DFT results

r2SCAN-D4//ωB97X-D3(BJ) predicts that the gas-phase dissociative electron attachment e⁻ + Mo(EtCp)(NO) → Mo(EtCp) + NO⁻ (remark: not checked against measurements; a ground state's spin is unsure) has a thermodynamic threshold (T = 0 K) of 3.56 eV.